DFT results

Within DFT-r2SCAN, an iodine interstitial defect in cubic ScAl₃ (space group #221) (most stable site, I takes a site of Al and pushes that atom out, I next to 10 Al and 4 Sc, host Al displaced off the lattice sites) is found to have a shortest I-Al interatomic distance of 2.89 angstrom, a shortest I-Sc interatomic distance of 2.94 angstrom and an off-center displacement of I from the vacancy at the nearest ideal Al site of 0.31 angstrom.